DFT results

monoclinic HfO2(001) between TaN(001) electrodes, O atom (bonded to 4 Hf at 2.16 to 2.30 Å; 4.6 Å into the monoclinic HfO2(001) from the electrode's outer plane) in a stack by PBEsol ΔSCF on r2SCAN geometries (remark: atoms' shifts narrowly missed their lab check; one small model of the interface; the stack has a lower, rebuilt form; the shift's zero is unsure by a few tenths of an eV) => E$_{B}$ − ⟨E$_{B}$⟩ for O 1s (average taken in monoclinic HfO$_{2}$(001), 3–5.5 Å from the metal) -0.05 eV, ΔE$_{init}$(O 1s) relative to the mean binding energy 3–5.5 Å from the metal in monoclinic HfO$_{2}$(001) 0.05 eV, final-state (screening) contribution to the O 1s binding energy shift with respect to the average in monoclinic HfO$_{2}$(001) at 3–5.5 Å from the metal -0.10 eV
Si(110)/SiO$_{2}$ system, Si dangling bond (backed by three Si, a centre of the Pb family) near the interface, 1.0 Å into the Si from interface 1 by TASK (remark: one site in one model; shallow levels aren't counted) => equilibrium charge state at E$_{F}$ = E$_{VBM}$ of Si 0.00 e, q at E$_{F}$ = E$_{CBM}$ of Si -1 e